- PrCrThN3 (space group No. 44): r2SCAN+rVV10 density 8.89 g/cm³, energy above competing phases 4 meV/atom, states at Fermi level 0.11 per eV per atom
- Hf2Ag (space group No. 139): r2SCAN density 12.58 g/cm³, energy above competing phases -32 meV/atom, cohesive energy 5.30 eV/atom, states at Fermi level 0.37 per eV per atom
- LaVSb3 (space group No. 57): r2SCAN+rVV10 density 7.13 g/cm³, energy above competing phases -1 meV/atom, cohesive energy 4.25 eV/atom, states at Fermi level 0.40 per eV per atom
- Sr5Ge2N6 (space group No. 15): r2SCAN density 4.87 g/cm³, energy above competing phases -21 meV/atom, cohesive energy 4.29 eV/atom
- MgCdTe2 (space group No. 160): r2SCAN+rVV10 density 4.79 g/cm³, energy above competing phases 2 meV/atom, cohesive energy 2.81 eV/atom
- LaCoGe (space group No. 129), spin-restricted: r2SCAN density 7.25 g/cm³, cohesive energy 4.72 eV/atom, states at Fermi level 0.731 per eV per atom
- PtS (space group No. 131): r2SCAN density 10.10 g/cm³, energy above competing phases -124 meV/atom, cohesive energy 4.86 eV/atom [measured: density = 10.04 g/cm³ (298 K), cohesive energy = 921 kJ/mol, or 4.77 eV per atom (heats of formation)]
- Ni7VS16 (space group R-3): r2SCAN density 4.34 g/cm³, energy above competing phases 10 meV/atom, cohesive energy 4.02 eV/atom
- GdCu2O4 (space group No. 15): r2SCAN density 7.43 g/cm³, energy above competing phases -63 meV/atom, cohesive energy 5.17 eV/atom
- VFeAs2 (space group No. 26): r2SCAN density 6.88 g/cm³, energy above competing phases 38 meV/atom, cohesive energy 4.11 eV/atom, states at Fermi level 0.40 per eV per atom
- Zr2Ru5Si3 (space group No. 166): r2SCAN density 9.00 g/cm³, energy above competing phases 34 meV/atom, cohesive energy 6.44 eV/atom
- A15 Ti3Pd: r2SCAN density 6.43 g/cm³, energy above competing phases -3 meV/atom, cohesive energy 4.88 eV/atom, states at Fermi level 0.86 per eV per atom
- Fe5Ga3Ge2 (space group No. 12): r2SCAN density 8.02 g/cm³, energy above competing phases 167 meV/atom, cohesive energy 3.89 eV/atom, states at Fermi level 0.48 per eV per atom
- MnCoAl2 (space group No. 123): r2SCAN density 5.62 g/cm³, energy above competing phases 20 meV/atom, cohesive energy 4.20 eV/atom, states at Fermi level 0.33 per eV per atom
- Ca2MgCu2 (space group P4/mbm): r2SCAN+rVV10 density 3.37 g/cm³, energy above competing phases 33 meV/atom, cohesive energy 2.97 eV/atom, states at Fermi level 0.53 per eV per atom
- Pd5GaAs (space group No. 123): r2SCAN density 10.42 g/cm³, energy above competing phases -17 meV/atom, cohesive energy 4.25 eV/atom, states at Fermi level 0.12 per eV per atom